Simulation summary

Mg segregated at the Σ9 (221)[1-10] symmetric tilt grain boundary in fcc Cu, solute swapped for a Cu atom 1.6 Å from the plane of the boundary, one per 0.77 nm² of boundary area by r2SCAN (remark: this method missed its lab check) => energy change on moving the solute from a substitutional site in bulk Cu to the segregation site -0.17 eV
YAG (Y3Al5O12) [Ia-3d], As on O's site by r2SCAN => nearest-neighbour distance dNN of As (neighbour: O), charge +1 1.96 Å, displacement of As from the lattice site in charge state +1 0.64 Å, nearest-neighbour distance dNN of As (neighbour: Al), charge 0 2.21 Å, displacement of As from the lattice site in charge state 0 0.41 Å, nearest-neighbour distance dNN of As (neighbour: Al), charge -1 2.17 Å, displacement of As from the lattice site in charge state -1 0.42 Å
CCC(CH2)CO/Ru(10-15) by rev-vdW-DF2 (remark: this method missed its lab check) => formation energy (gas-phase references: CH4, H2O, H2) 4.89 eV
α-Al2O3 [R-3c], Tc substitutional on Al (Tc_Al), charge -2, atom: O with 3 Al at 1.77 to 1.89 Å and 1 Tc at 2.15 Å, 2.1 Å from the defect by HSE06 ΔSCF on r2SCAN geometries (remark: such values missed their lab check) => O 1s core-level binding energy shift from the defect-free crystal -1.62 eV
amorphous SiO2 with 4.1 OH per nm², dichlorobis(cyclopentadienyl)hafnium adsorbed on a full inhibitor layer of (dimethylamino)trimethylsilane (bound by SiMe3(NMe2) + H* → SiC3H9* + C2H7N; 2.8 per nm²), 1.45 nm² cell, gas at 10 Pa by transition-state theory on r2SCAN+rVV10 (remark: not checked against measurements; one patch of a glass that a learned potential made; the slab has a lower form; with estimated vibrations) => log10 θeq of the intact molecule at 250 °C, neglecting reactions -8.6
NH2- and NH-covered beta-phase Si3N4(0001) (6.0 and 6.0 per nm², respectively), surface N atom (bonded to 2 Si, and to Al of the adsorbate; 1.4 Å below the adsorbate-free surface's top heavy atom) beside the adsorbed product of the step N-H* + AlMe2(OiPr) → N-AlMe(OiPr)* + CH4, adsorbed at an areal density of 0.67/nm² by r2SCAN+rVV10 (remark: the product may have lower forms) => interatomic distance between bonded N and Si atoms 1.70 Å, substrate–adsorbate bond distance d(N–Al) 1.88 Å
gas-phase reaction WF5 + SiH4 → WHF4 + SiH3F by transition-state theory on ωB97M-V//PBE0-D3(BJ) (remark: not checked against measurements) => log10 of the pseudo-first-order rate constant in s⁻¹ at 100 Pa of co-reactant and 200 °C -1.7, log10 of the pseudo-first-order rate constant in s⁻¹ at 100 Pa of co-reactant and 300 °C -1.0, log10 of the pseudo-first-order rate constant in s⁻¹ at 100 Pa of co-reactant and 400 °C -0.5
wurtzite GaN with 8.33% Gd on the cation sublattice, (0001) film, εxx = εyy = -2%, single SQS cell (Ga44Gd4N48) by r2SCAN+rVV10 (remark: the same calculation in HSE06 missed its lab check; 4f levels left out) => calculated band-gap energy (counting any defect levels) 2.4 eV
gas-phase reaction Mo(CO)5 + Si(OH)(NH2)3 → MoH(OSi(NH2)3)(CO)5, second reactant: a molecular model of a silanol on nitride; surface modeled: silicon nitride by transition-state theory with Eckart tunneling on r2SCAN-D4//ωB97X-D3(BJ) (remark: not checked against measurements; the pair has a much lower bound form, so the molecule may stay on the site instead) => log10 of the high-pressure-limit rate constant (cm³ molecule⁻¹ s⁻¹) at 100 °C -25.2, log10 of the high-pressure-limit rate constant (cm³ molecule⁻¹ s⁻¹) at 200 °C -23.2, log10 of the high-pressure-limit rate constant (cm³ molecule⁻¹ s⁻¹) at 300 °C -21.8, log10 of the high-pressure-limit rate constant (cm³ molecule⁻¹ s⁻¹) at 400 °C -20.8
S at the Σ7(321)[-111] symmetric tilt GB in fcc Rh, areal solute density 1.23 atoms/nm² by r2SCAN (remark: this method missed its lab check) => segregation energy at the most stable site, relative to the most stable site in bulk Rh (negative = bound) -1.55 eV
InGaZnO4 quenched into the amorphous state at 3 K ps⁻¹, In atom (neighbours O at 2.04, 2.09, 2.11, 2.18 and 2.27 Å; nearest metal Ga at 2.84 Å), pristine, quenched model 1 by r2SCAN (remark: not checked against measurements; a learned potential made the glass) => initial-state In 1s core-level shift (CLS) from the mean In binding energy in the defect-free film 0.19 eV
4H-SiC, O–O complex (O_i–O_i), most stable geometry for each charge state by r2SCAN (remark: not checked against measurements) => relaxation volume for q = -2, EF at the VBM 17.6 Å^3, relaxation volume (charge state -2, electron reservoir at the CBM) 16.9 Å^3, ∂E^f/∂ε_biax, (001) plane, tensile ε > 0, q = -2, EF = VBM -479 meV/%, lowest slope of formation energy vs. tensile strain among defect orientations, uniaxial stress along [100], charge -2, Fermi level at the valence band maximum -254 meV/%, upper limit over orientations of the formation energy vs. tensile strain slope, uniaxial stress along [100], charge -2, Fermi energy at the valence band edge -68 meV/%
reaction of adsorbed Pt(CH3)2(CO)2 with adsorbed H to give adsorbed Pt(CH3)(CO)2 and CH4 on silicon-terminated PtSi(011) (lattice constants b < a < c) by harmonic transition-state theory on rev-vdW-DF2 (remark: this method missed its lab check on barriers) => log10(kf/s⁻¹) at 200 °C, per site at unit coverages 1.9, log10(kf/s⁻¹) at 300 °C, per site at unit coverages 3.9, log10(kf/s⁻¹) at 400 °C, per site at unit coverages 5.3, log10 kb (s⁻¹ per site, unit coverages) at 300 °C -1.6
bare TiN(100), C atom (bonded to H, 2 C and Ru, and to Ti of the surface) of intact adsorbed (benzene)(1,3-cyclohexadiene)ruthenium, coverage 0.86 per nm² by r2SCAN ΔSCF on r2SCAN+rVV10 geometries (remark: its lab check passed, but had no case like this; partly dissociated, with a bond stretched by over 18%) => C 1s core-level binding energy relative to EF (calibrated against one experimental peak) 285.01 eV
formation of N(CH3)2* and SiH* from SiHN(CH3)2* on (10-11)-oriented hexagonal MoSi2 with a terminating Si layer by harmonic transition-state theory on optB88-vdW//rev-vdW-DF2 (remark: the same calculation in rev-vdW-DF2 missed its lab check on barriers) => log10 of the forward rate coefficient in s⁻¹ at 200 °C 8.1, log10 of the forward rate coefficient in s⁻¹ at 300 °C 9.0, log10 of the forward rate coefficient in s⁻¹ at 400 °C 9.7, log10 kb (s⁻¹ per site, unit coverages) at 300 °C 8.0
one N atom replacing one O atom in amorphous In-Ga-Zn oxide (In:Ga:Zn atomic ratio 1:1:4), on a threefold-coordinated O site with Ga (1.85, 1.85 Å) and Zn (1.92 Å) neighbors in the pristine host by HSE06 (remark: a learned potential made the glass; not checked against measurements, and a related check on crystals missed; the RPA puts such levels lower in energy; one site in one model) => (+/-) defect level below the bottom of the conduction band 0.93 eV